Computed values

We ran r²SCAN on a 2D slab of B2S2Te and found that its vacuum work function is 3.70 eV. When a 2D slab of titanium(IV) telluride (2L, θ = 180°, Te aligned over a deeper Te atom) is calculated with LDA (remark: doubtful), the vacuum work function is 5.04 eV. We ran PBE+D3 on a 2D slab of tin ditelluride (parallel-stacked bilayer, Te on top of Te) and found that its vacuum work function is 4.79 eV. We ran rev-vdW-DF2 on a 2D slab of cobalt ditelluride (bilayer, parallel stacking, Te above subsurface Te) and found that its vacuum work function is 5.04 eV. When a 2D slab of PTe2Ti2 (two monolayers stacked with a 180° twist, tellurium above phosphorus) is calculated with r2SCAN+D3(BJ), the vacuum work function is 5.02 eV. When a 2D slab of niobium(IV) sulfide is calculated with LDA, the vacuum work function is 6.27 eV. We ran LDA on a 2D slab of tantalum disulphide and found that its vacuum work function is 6.14 eV. We ran LDA on a sheet of GeSe2 (two layers, turned 180°, Se over a deeper Se) and found that its vacuum work function is 5.78 eV. We ran LDA on a 2D slab of IPPbSr (parallel bilayer, Pb-on-I stacking) (remark: doubtful) and found that its vacuum work function is 6.16 eV. When a 2D slab of PtSeTe (parallel-stacked bilayer, Te on top of Te) is calculated with PBE+D3(BJ) (remark: doubtful), the vacuum work function is 5.07 eV. We ran PBE+D3(BJ) on a 2D slab of Pt3Se4Te2 (parallel-stacked bilayer, Se on top of Se) (remark: doubtful) and found that its vacuum work function is 5.12 eV. We ran rVV10 on a 2D slab of indium sesquitelluride (parallel bilayer, Te-on-In stacking) and found that its vacuum work function is 5.35 eV. When a 2D slab of GaIn2Se4 is calculated with PBE+D3(BJ) (remark: doubtful), the vacuum work function is 4.12 eV. We ran PBE+D3(BJ) on a 2D slab of HfSeTe (parallel-stacked bilayer, Te on top of Te) (remark: doubtful) and found that its vacuum work function is 4.84 eV. We ran rVV10 on a 2D slab of chromium diselenide (bilayer, parallel stacking, Se above subsurface Se) and found that its vacuum work function is 5.73 eV. When a 2D slab of carbon (parallel-stacked bilayer with C in the hollow position) is calculated with rev-vdW-DF2 (remark: doubtful), the vacuum work function is 4.45 eV. When a 2D slab of vanadium(IV) telluride is calculated with LDA, the vacuum work function is 5.27 eV. We ran PBE+D3(BJ) on a sheet of Pt2SeTe (two layers, parallel, Se over Te) (remark: doubtful) and found that its vacuum work function is 4.56 eV. When a sheet of FeBr2 (two layers, turned 180°, Br over Br) is calculated with r2SCAN+rVV10, the vacuum work function is 5.25 eV. When a 2D slab of manganese disulphide (parallel bilayer, S-on-Mn stacking) is calculated with LDA, the vacuum work function is 6.00 eV. We ran LDA on a 2D slab of SSnTe (parallel-stacked bilayer, Te on top of Te) (remark: doubtful) and found that its vacuum work function is 5.71 eV. We ran PBE+D3(BJ) on a 2D slab of SeSnTe (two monolayers stacked with a 180° twist, tellurium above tin) (remark: doubtful) and found that its vacuum work function is 5.32 eV. When a 2D slab of zirconium(IV) telluride is calculated with optB88-vdW, the vacuum work function is 4.99 eV. We ran rev-vdW-DF2 on a 2D slab of iridium(IV) oxide (2L, θ = 180°, O aligned over a deeper O atom) and found that its vacuum work function is 6.63 eV.